Simulation summary

| Compound | Case | Method | Remark | Apparent barrier (transition state vs. separated reactants) [eV] | Transition-state energy relative to the adsorbed state [eV] |
|---|---|---|---|---|---|
| methylated amorphous SiO2 (a model of SiOCH), with 2.8 Si-CH3 and 1.4 OH per nm² | reaction O-[C4H12NSi]* + CoCp2 → O-Co(C5H5)* + [C4H12NSi]C5H5 (CoCp2 = bis(cyclopentadienyl)cobalt) at a full inhibitor layer of bis(dimethylamino)dimethylsilane (bound by SiMe2(NMe2)2 + H* → SiC4H12N* + C2H7N; 0.7 per nm²), 1.45 nm² cell | r²SCAN+rVV10 | not checked against measurements; from a constrained structure, not a true saddle; one patch of a glass that a learned potential made; the slab may have a lower form | 3.74 | 4.35 |
| bare ruthenium(0001) | reaction [C4H7O2]* + Hf(NMe2)4 → NMe2* + [C4H7O2]Hf(NMe2)3* (Hf(NMe2)4 = tetrakis(dimethylamido)hafnium) at a full inhibitor layer of butanoic acid (bound by nPrCOOH → C4H7O2* + ½ H2; 6.3 per nm²), less one molecule per cell,, 1.57 nm² supercell | optB88-vdW//r²SCAN+rVV10 | not checked against measurements; from a constrained structure, not a true saddle | 5.26 | 6.03 |